HSE06 on r2SCAN geometries predicts that an H on metal at an O vacancy holding two H (charge 0) in amorphous InGaZnO4 of low density (5.24 g/cm³) (remark: such values missed their lab check, which had only other elements; a learned potential made the glass; some sites include a lasting rearrangement of the glass) has a size of the quadrupole coupling C_Q of ²H (mean over 16 sites) of 0.067 MHz, a size of the quadrupole coupling C_Q of ²H (lowest of 16 sites) of 0.033 MHz, a size of the quadrupole coupling C_Q of ²H (highest of 16 sites) of 0.087 MHz and a scatter (1σ) of the size of the quadrupole coupling C_Q of ²H (over 16 sites) of 0.014 MHz.